* Cu3P (Pm-3m): HISS calculated Eg^dir 1.600 eV, hole effective mass (harmonic mean over directions) 0.682 m_0
* Tl5Br4I (C2/m): DD-PBE0 calculated Eg^dir 3.167 eV
* monoclinic O6SnY2Zn (#12): HSE06 calculated Eg^dir 4.412 eV, median of the optical transition energies 10.20 eV
* monoclinic B2BaNa2O6Sr (#8), -1% biaxial strain in the (100) plane: HSE06 calculated Eg^dir 5.472 eV, hole effective mass (harmonic mean over directions) 2.292 m_0, elastic strain energy 1.334 meV/atom, average in-plane stress (tensile positive) -1.474 GPa